Simulation summary

Within PBE+D3(BJ), BaSnNCl (R3m) is found to have an average volume per atom of 25.0 Å³/atom.